DFT results

a collision-limit estimate on ωB97M-V//PBE0-D3(BJ) with Lindemann falloff gives the gas-phase reaction IrH(PF3)4 → IrH(PF3)3 + PF3 (remark: not checked against measurements) a log10 of an upper bound on the rate constant in s⁻¹ (300 °C, in 100 Pa of N2) of 5.0.
a collision-limit estimate on ωB97M-V//PBE0-D3(BJ) with Lindemann falloff gives the gas-phase reaction Al(N(CH3)2)2(hfac) → Al(N(CH3)2)(hfac) + N(CH3)2 (hfac: hexafluoroacetylacetonate) (remark: not checked against measurements) a log10 of an upper bound on the rate constant in s⁻¹ (300 °C, in 100 Pa of N2) of -6.8.
a collision-limit estimate on r2SCAN-D4//PBE0-D3(BJ) with Lindemann falloff gives the gas-phase reaction Zn(C2H5)(acac) → Zn(C2H5) + acac (acac: acetylacetonate) (remark: not checked against measurements) a log10 of an upper bound on the rate constant in s⁻¹ (300 °C, in 100 Pa of N2) of -15.7.
a collision-limit estimate on r2SCAN-D4//PBE0-D3(BJ) with Lindemann falloff predicts that the gas-phase reaction Al(CH3CH(CH2)CH3)2(MeCp) → Al(CH3CH(CH2)CH3)(MeCp) + CH3CH(CH2)CH3 (remark: not checked against measurements) has a log10 of an upper bound on the rate constant in s⁻¹ (300 °C, in 100 Pa of N2) of -4.6.
a collision-limit estimate on PBE0-D3(BJ) with Lindemann falloff predicts that the gas-phase reaction Ni(iPr-dad)2 → Ni(CH3CH(CH3)NCHCHNCHCH3)(iPr-dad) + CH3 (iPr-dad: 1,4-diisopropyl-1,4-diazabutadiene) (remark: not checked against measurements; a ground state's spin is unsure) has a log10 of an upper bound on the rate constant in s⁻¹ (300 °C, in 100 Pa of N2) of -0.5.
a collision-limit estimate on CCSD(T)//PBE0-D3(BJ) with Lindemann falloff predicts that the gas-phase reaction CH3C(CH3)O → CH3CO + CH3 (remark: not checked against measurements) has a log10 of an upper bound on the rate constant in s⁻¹ (300 °C, in 100 Pa of N2) of -12.9.
a collision-limit estimate on CCSD(T)//PBE0-D3(BJ) with Lindemann falloff gives the gas-phase reaction Al(N(CH3)2)2(dmap) → Al(N(CH3)2)(dmap) + N(CH3)2 (dmap: 1-dimethylamino-2-propoxide) (remark: not checked against measurements) a log10 of an upper bound on the rate constant in s⁻¹ (300 °C, in 100 Pa of N2) of -16.0.
a collision-limit estimate on r2SCAN-D4//PBE0-D3(BJ) with Lindemann falloff predicts that the gas-phase reaction Ta(CH3)3Cl2 → Ta(CH3)3Cl + Cl (remark: not checked against measurements) has a log10 of an upper bound on the rate constant in s⁻¹ (300 °C, in 100 Pa of N2) of -20.9.
a collision-limit estimate on ωB97M-V//PBE0-D3(BJ) with Lindemann falloff predicts that the gas-phase reaction CH3CH2CHCH2 → CH2CHCH2 + CH3 (remark: not checked against measurements) has a log10 of an upper bound on the rate constant in s⁻¹ (300 °C, in 100 Pa of N2) of -10.2.
a collision-limit estimate on PBE0-D3(BJ) with Lindemann falloff gives the gas-phase reaction BH2F → BHF + H (remark: not checked against measurements) a log10 of an upper bound on the rate constant in s⁻¹ (300 °C, in 100 Pa of N2) of -26.4.
a collision-limit estimate on PBE0-D3(BJ) with Lindemann falloff gives the gas-phase reaction CH3CH2CH3 → C2H5 + CH3 (remark: not checked against measurements) a log10 of an upper bound on the rate constant in s⁻¹ (300 °C, in 100 Pa of N2) of -13.5.
a collision-limit estimate on r2SCAN-D4//PBE0-D3(BJ) with Lindemann falloff gives the gas-phase reaction SiI3OCH(CH2N(CH3)2)(CH3) → SiI2OCH(CH2N(CH3)2)(CH3) + I (remark: not checked against measurements) a log10 of an upper bound on the rate constant in s⁻¹ (300 °C, in 100 Pa of N2) of -4.5.
a collision-limit estimate on ωB97M(2)//PBE0-D3(BJ) with Lindemann falloff gives the gas-phase reaction Ta(N(CH3)2)5 → Ta(N(CH3)2)4 + N(CH3)2 (remark: not checked against measurements) a log10 of an upper bound on the rate constant in s⁻¹ (300 °C, in 100 Pa of N2) of -5.9.
a collision-limit estimate on ωB97M-V//PBE0-D3(BJ) with Lindemann falloff gives the gas-phase reaction SiI3OH → SiI2OH + I (remark: not checked against measurements) a log10 of an upper bound on the rate constant in s⁻¹ (300 °C, in 100 Pa of N2) of -9.0.
a collision-limit estimate on r2SCAN-D4//PBE0-D3(BJ) with Lindemann falloff gives the gas-phase reaction Al(C2H5)2(CH3O) → Al(C2H5)(CH3O)(CH2) + CH3 (remark: not checked against measurements) a log10 of an upper bound on the rate constant in s⁻¹ (300 °C, in 100 Pa of N2) of -9.4.
a collision-limit estimate on ωB97M-V//PBE0-D3(BJ) with Lindemann falloff gives the gas-phase reaction NbF5 → NbF4 + F (remark: not checked against measurements) a log10 of an upper bound on the rate constant in s⁻¹ (300 °C, in 100 Pa of N2) of -28.5.
a collision-limit estimate on CCSD(T)//PBE0-D3(BJ) with Lindemann falloff gives the gas-phase reaction Al(C2H5)F2 → Al(C2H5)F + F (remark: not checked against measurements) a log10 of an upper bound on the rate constant in s⁻¹ (300 °C, in 100 Pa of N2) of -43.1.
a collision-limit estimate on CCSD(T)//PBE0-D3(BJ) with Lindemann falloff predicts that the gas-phase reaction Al(N(CH3)2)2Cp → Al(N(CH3)2)(CH3N)Cp + CH3 (remark: not checked against measurements) has a log10 of an upper bound on the rate constant in s⁻¹ (300 °C, in 100 Pa of N2) of -11.9.
a collision-limit estimate on ωB97M(2)//PBE0-D3(BJ) with Lindemann falloff predicts that the gas-phase reaction Al(N(CH3)2)2(MeCp) → Al(N(CH3)2)(CH3N)(MeCp) + CH3 (remark: not checked against measurements) has a log10 of an upper bound on the rate constant in s⁻¹ (300 °C, in 100 Pa of N2) of -12.6.
a collision-limit estimate on ωB97M-V//PBE0-D3(BJ) with Lindemann falloff gives the gas-phase reaction CH3CHNC(CH3)NC(CH2)CH3 → CH3C(CH2)NCCH3 + CH3CHN (remark: not checked against measurements) a log10 of an upper bound on the rate constant in s⁻¹ (300 °C, in 100 Pa of N2) of -9.9.
a collision-limit estimate on PBE0-D3(BJ) with Lindemann falloff predicts that the gas-phase reaction Al(CH3CH(CH2)CH3)2(CH3) → Al(CH3CH(CH2)CH3)(CH3CHCH2)(CH3) + CH3 (remark: not checked against measurements) has a log10 of an upper bound on the rate constant in s⁻¹ (300 °C, in 100 Pa of N2) of -8.7.
a collision-limit estimate on ωB97M(2)//PBE0-D3(BJ) with Lindemann falloff gives the gas-phase reaction CH3CH2CHCH2 → CH3CHCHCH2 + H (remark: not checked against measurements) a log10 of an upper bound on the rate constant in s⁻¹ (300 °C, in 100 Pa of N2) of -15.2.
a collision-limit estimate on ωB97M(2)//PBE0-D3(BJ) with Lindemann falloff predicts that the gas-phase reaction CH3NHCHCH2 → CH2CHNH + CH3 (remark: not checked against measurements) has a log10 of an upper bound on the rate constant in s⁻¹ (300 °C, in 100 Pa of N2) of -9.5.
a collision-limit estimate on ωB97M-V//PBE0-D3(BJ) with Lindemann falloff gives the gas-phase reaction MoOCl3 → MoOCl2 + Cl (remark: not checked against measurements) a log10 of an upper bound on the rate constant in s⁻¹ (300 °C, in 100 Pa of N2) of -13.0.